DFT results

Formula	Space group	Case	Theory	Remark	Result
non-crystalline In–Ga–Zn oxide with [In]:[Ga]:[Zn] = 2:2:1	-	O atom (bonded to 2 In and 2 Ga at 1.83 to 2.64 Å), pristine, quenched model 6	r2SCAN with semicore states	such values missed their lab check; a learned potential made the glass; the sign means little, as η is near 1	¹⁷O NMR quadrupolar coupling parameter C_Q -3.10 MHz
β-trisilicon tetranitride	-	defect pair of silicon-site phosphorus and hydrogen in an interstitial position, charge -1, spin 1/2, about C1 symmetry, nucleus: Si with 4 N at 1.73 to 1.75 Å, 2.91 Å from the atom with the most spin	DFT-HSE06	this charge is never the stable one; the isotropic part lacks core polarization	isotropic part of the ²⁹Si hyperfine tensor -27.4 MHz; b(²⁹Si) (A∥ = a + 2b) -1.93 MHz
baddeleyite-type hafnium(IV) oxide	-	oxygen-site phosphorus, threefold-coordinated O site, charge state +5, P relaxed off-site into an interstitial–vacancy-like configuration, free-carrier scattering neglected, defect concentration 1×10²⁰ cm⁻³, directionally averaged	r2SCAN + T-matrix and Boltzmann transport	this method missed its lab check on dopants that give free carriers; the defect's scattering is probably a little low; the host's anharmonic force constants fit less well than usual	lattice thermal conductivity reduction at 300 K 33 %; defect contribution to the thermal resistivity at 300 K 37 m K/kW
free-standing rock-salt (Fm-3m) MgO(100) slab with 5 cation layers	-	clean surface	r2SCAN+rVV10	not checked against measurements	average bond length in cation layer 1 from the surface (averaged over both surfaces) 2.091 Å; average bond length in cation layer 2 from the surface (averaged over both surfaces) 2.098 Å; average bond length in cation layer 3 from the surface (averaged over both surfaces) 2.093 Å
α-quartz SiO2(0001) with 9.7 geminal silanols per nm²	-	etch step (*O)2SiF2 + CH3F(g) → (*O)SiF3 + *OCH3 (CH3F breaking the Si-O back bond), 1.44 nm² cell	HSE06-D3(BJ)//r2SCAN+rVV10	not checked against measurements	reactant adsorption energy (negative if bound) -0.40 eV; energy of reaction (infinitely separated reactants to product) 1.59 eV; product energy relative to the separated reactants at the best site found 0.65 eV
glassy Ga2O3	-	O atom (neighbours Ga at 1.77 Å (which has 4 O), Ga at 1.94 Å (3 O), Ga at 1.95 Å (6 O); 3.23 Å from the defect) at an O vacancy (charge 0; the missing O was bonded to 3 Ga; nearest metals Ga at 1.7 Å, Ga at 1.9 Å, Ga at 3.1 Å, Ga at 3.2 Å and Ga at 3.7 Å)	r2SCAN ΔSCF	not checked against measurements; a learned potential made the glass; includes a lasting rearrangement of the glass	O 1s binding energy relative to the average for oxygen in the defect-free film -0.86 eV
Sc-doped layered hexagonal AlN (8.33% of cation sites, layers held flat)	-	lattice-matched in plane to wurtzite (0001), biaxially strained by -1%, one SQS supercell (Al44Sc4N48)	r2SCAN+rVV10	-	cell volume divided by the number of cation sites 18.73 Å³; c/a 1.437; in-plane film stress, averaged over the two in-plane directions (tensile > 0) -41.0 GPa
As substituting for Si at the (113) twin boundary in C54 TiSi2	-	one solute atom per 0.72 nm², with a the shortest axis and c the longest	RPBE	not checked against measurements; the fracture surfaces are metastable	solute-induced change in the work of separation per solute atom in the Rice-Wang model, solute staying where cleavage leaves it (negative = embrittling) -0.88 eV
Rb2Au3	Immm	relaxed using the r2SCAN functional, a the shortest axis and c the longest	r2SCAN with spin–orbit coupling + Boltzmann transport with a constant relaxation time	the same calculation in r2SCAN missed its lab check on Hall coefficients for a constant mean free path; so anisotropic that a polycrystal's value can lie far from the mean	normal Hall coefficient at 295 K (low field along a, negative for n-type conduction) -4.32 ×10⁻¹⁰ m³/C; 295 K ordinary Hall coeff. (low field, B along b, − for electrons, + for holes) -4.36 ×10⁻¹⁰ m³/C; ordinary Hall coefficient R0 in the low-field limit (T = 295 K, H ∥ c, negative for electrons) 0.706 ×10⁻¹⁰ m³/C; ordinary Hall coefficient R0 in the weak-field limit at 295 K, averaged over directions (negative for electron-like carriers) -2.66 ×10⁻¹⁰ m³/C
4H-carborundum	-	carbon-site yttrium, polytype 4H, site C(k), defect charge +3, Y relaxed off-site (akin to interstitial + adjacent vacancy), scattering by free carriers excluded, direction-averaged	PBEsol (partly with r2SCAN force constants) + T-matrix and Boltzmann transport	the same calculation in r2SCAN missed its lab check on dopants that give free carriers; the defect's scattering is probably a little low; from a small supercell, whose images affect the defect strongly; sensitive to a small gap between the defect's levels	lattice thermal conductivity at 300 K for a defect concentration of 1 × 10¹⁷ cm⁻³ 420 W/m·K; lattice thermal conductivity κL (300 K, 1e18 defects/cm³) 387 W/m·K; phonon contribution to the thermal conductivity at 300 K with 1 × 10¹⁹ defects per cm³ 265 W/m·K; 300 K lattice thermal conductivity at a defect density of 1E20 cm-3 113 W/m·K
amorphous MoO3 with 4.1 OH per nm² (a model of molybdenum's native oxide)	-	reaction Hacac → acac* + H* (by O-H scission; Hacac = acetylacetone (enol)), 1.46 nm² cell, gas at 10 Pa	transition-state theory on r2SCAN+rVV10	this method missed its lab check on sticking probabilities; a structure isn't fully relaxed; one patch of a glass that a learned potential made; with estimated vibrations	log10 of the prefactor of the reaction from the adsorbed state in s⁻¹ at 250 °C 12.9; log10 of the rate constant from the adsorbed state in s⁻¹ at 250 °C 8.3
non-crystalline In–Ga–Zn oxide with [In]:[Ga]:[Zn] = 1:3:6	-	O atom (bonded to 1 Ga and 2 Zn; 3.47 Å from the defect) at interstitial H (charge +1; as a hydroxyl; nearest metals Zn at 2.2 Å, Zn at 2.4 Å, Zn at 2.4 Å, Ga at 2.6 Å and Zn at 2.8 Å)	LAK on r2SCAN geometries	such values missed their lab check; a learned potential made the glass; includes a lasting rearrangement of the glass	¹⁷O NMR quadrupolar coupling parameter C_Q 5.06 MHz
freestanding ZrO2 membrane with (110) faces and 8 cation layers, derived from the polar oIII polymorph (Pca2_1)	-	bulk polarization along c, pristine surfaces	one-shot HSE06 on r2SCAN+rVV10 orbitals and geometries	not checked against measurements; the k-mesh can miss a band edge	IP (average of both sides) 6.58 eV; EA (average of both surfaces) 1.40 eV; calculated E_gap (counting any surface states) 5.2 eV
surface reaction Ir(acac)3(ads) → Ir(acac)2(ads) + acac(ads) on Ir(111) at an initial O coverage of 5.0 nm⁻²	-	1.61 nm² cell, acac: acetylacetonate	harmonic transition-state theory on optB88-vdW//rev-vdW-DF2	the same calculation in rev-vdW-DF2 missed its lab check on clean surfaces' barriers; DFT didn't follow the whole path; may be too fast, as any rise to the separated fragments isn't counted	log10 of the forward rate coefficient in s⁻¹ at 200 °C 2.1; log10 of the forward rate coefficient in s⁻¹ at 300 °C 4.2; log10 of the forward rate coefficient in s⁻¹ at 400 °C 5.7
isolated system of one neutral technetium atom and one neutral antimony atom	-	best candidate found for the electronic ground state	scalar-relativistic r2SCAN	-	E_HOMO at R = 0.35 Å -5.43 eV; E_HOMO at R = 0.4 Å -4.76 eV; E_HOMO at R = 0.45 Å -4.08 eV; E_HOMO at R = 0.5 Å -5.39 eV; E_HOMO at R = 0.6 Å -3.76 eV; E_HOMO at R = 0.7 Å -4.37 eV
gas-phase reaction HfCl4 + SiH3NHSiH3 → Hf(N(SiH3)2)Cl3 + HCl	-	second reactant: a molecular model of an imide bridge; surface modeled: silicon nitride	PW6B95-D3(BJ)//ωB97X-D3(BJ)	not checked against measurements; another of the model's groups binds in the highest saddle, which may lie too low	ΔH‡ (298 K, singlet path, vs. separated reactants) 57.7 kJ/mol
a single W adatom on Ta(110) with Co in a quarter of its top layer	-	-	DFT-PBEsol	the adatom is metastable, as it's lower once it enters or rearranges the surface; the added element's arrangement is assumed	energy change upon incorporation by exchange with a surface atom -0.876 eV
C15 HfW2	Fd-3m	r2SCAN-relaxed structure	r2SCAN with spin–orbit coupling	-	ρλ at constant λ 15.7 ×10⁻¹⁶ Ω m²
F_O defect in amorphous InGaZnO4 with a low mass density of 4.75 g cm⁻³	-	first shell of the O site before the defect is introduced: Ga at 1.80 Å, Zn at 1.91 and 2.10 Å	DFT-r2SCAN	a learned potential made the glass; not checked against measurements; one site in one model	O vacancy filling energy relative to ½F2 (q = 0 empty, q = +1 filled, EF at the CBM, negative if exothermic) -4.20 eV; O vacancy filling energy relative to ½F2 (q = +2 empty, q = +1 filled, EF at the CBM, negative if exothermic) -5.79 eV
isolated system of one neutral sulfur atom and one neutral iodine atom	-	lowest state found, a positive value means I is the positive end of the dipole	scalar-relativistic r2SCAN	-	electric dipole moment μ(r = 1.2 Å) -0.23 D; electric dipole moment μ(r = 1.3 Å) -0.15 D; electric dipole moment μ(r = 1.4 Å) 0.08 D; electric dipole moment μ(r = 1.5 Å) 0.38 D; electric dipole moment μ(r = 1.6 Å) 0.67 D; electric dipole moment μ(r = 1.8 Å) 1.12 D
amorphous In-Zn oxide (In:Zn = 2:1)	-	O atom (bonded to 3 In; 2.72 Å from the defect) at an O vacancy holding two H (charge +2; as one H on metal and a hydroxyl; the missing O was bonded to 4 In; nearest metals In at 2.1 Å, In at 2.2 Å, In at 2.7 Å, In at 3.1 Å and In at 3.5 Å)	LAK on r2SCAN geometries	such values missed their lab check; a learned potential made the glass	¹⁷O NMR quadrupolar coupling parameter C_Q 4.39 MHz
gas-phase dissociation Mo(O)MeCl → MoMeCl + O	-	-	PBE0-D3(BJ)//ωB97X-D3(BJ)	not checked against measurements	bond dissociation energy (BDE) at 0 K 6.43 eV
gas-phase dissociation iPrOH → (CH3)2COH + H	-	parent molecule: isopropanol	r2SCAN-D4//ωB97X-D3(BJ)	not checked against measurements	bond dissociation energy (BDE) at 0 K 3.69 eV
m-HfO2(001) on a-SiO2	-	O atom (bonded to 1 Si at 1.62 Å and 1 Hf at 1.98 Å with an angle of 139°; bonded to the added Hf; 2.4 Å into the amorphous SiO2 from the interface) at interstitial Hf (charge 0; 1.1 Å into the amorphous SiO2 from the interface) in a stack	r2SCAN ΔSCF on HSE06 geometries	atoms' shifts narrowly missed their lab check; one small model of the interface; includes a wider rearrangement of the stack; atoms move off their sites	EB(O 1s, with defect) − EB(O 1s, same atom without defect) -1.51 eV
Br substituting for one Ru atom at a depth of 2.1 Å in Ru(0001)	-	-	BEEF-vdW on rescaled rev-vdW-DF2 geometries	the same calculation in rev-vdW-DF2 missed its lab check on pure metals	reaction energy for substituting Br for Ru, consuming HBr(g) and yielding ½ H2(g) and Ru(s) 4.50 eV; segregation energy E_seg with respect to the same type of site at a depth of 4.2 Å (negative if this site is favoured) 0.18 eV
CdTe (cadmium(II) telluride)	F-43m	(110) APB, slid off the ideal structure parallel to the fault plane, biaxially compressed by 2% in that plane, fault repeat distance 31 Å	DFT-r2SCAN	not checked against measurements	calculated decrease in band gap 0.570 eV; valence band maximum relative to that of the perfect crystal 0.297 eV; CBM shift relative to the perfect crystal -0.273 eV
Al(CH3CH(CH2)CH3)2(acac) adsorbed on Al-terminated RuAl(100)	-	acac: acetylacetonate	r2SCAN+rVV10//rev-vdW-DF2	the same calculation in rev-vdW-DF2 missed its lab check on binding energies	Gibbs adsorption energy within the harmonic approximation at 200 °C and 10 Pa -1.27 eV; Gibbs adsorption energy within the harmonic approximation at 300 °C and 10 Pa -0.92 eV; Gibbs adsorption energy within the harmonic approximation at 400 °C and 10 Pa -0.57 eV
the aqueous cleavage of the Si-P bond of SiH2(OH)-PH2 (a cluster model of phosphorus-doped silicon) by HF2⁻	-	3 further explicit waters, etchant at 1 mol/L, associative path	LC-ωPBE-D3(BJ)/SMD//B3LYP-D4	this method missed its lab check; the change with temperature is unreliable; rough, as its top isn't a saddle	log10 of the Eyring rate constant per bond (s⁻¹) at 80 °C and 1 M etchant 4.4
gaseous Mo(NtBu)(OH)	-	name: (tert-butylimido)(hydroxo)molybdenum	r2SCAN-D4//ωB97X-D3(BJ)	not checked against measurements	vertical ionization energy 7.58 eV; adiabatic ionisation potential (AIP) 6.92 eV; electron affinity (vertical) 0.48 eV; AEA 0.56 eV; vertical detachment energy of the anion 0.54 eV
second intermediate in the aqueous cleavage of the Si-N bond of SiF3-NHSiH3 (a cluster model of silicon nitride) by two HF	-	3 further explicit waters, etchant at 1 mol/L, its parts already together, associative path; at this point: adduct	ωB97M-V/SMD//B3LYP-D4	-	Wiberg bond index (WBI) for the Si-N bond to the departing group 0.49; IAO-derived charge of the silicon center 2.06 e; intrinsic atomic orbital (IAO) charge of the departing nitrogen -0.97 e
isolated system of one neutral strontium atom and one neutral lanthanum atom	-	La → Sr (at rest), vs. E_lab, classical scattering on the repulsive part of V(r), lowest state found	scalar-relativistic r2SCAN	not checked against measurements	elastic stopping cross section at 259 eV 715 eV Å²; elastic stopping cross section at 776 eV 1310 eV Å²; elastic stopping cross section at 2585 eV 2330 eV Å²; elastic stopping cross section at 7756 eV 3720 eV Å²
bond scission of adsorbed Al(CH3)2Br that gives Al(CH3)Br* and CH3* on the Al-terminated (110) surface of Al3Ta	-	-	rev-vdW-DF2	this method missed its lab check; no saddle was found on the path; the top lies below the separated reactants or products	peak energy of the proposed reaction pathway with respect to the adsorbed reactant 0.03 eV; maximum energy along the proposed reaction path, relative to the gas-phase reactant -1.53 eV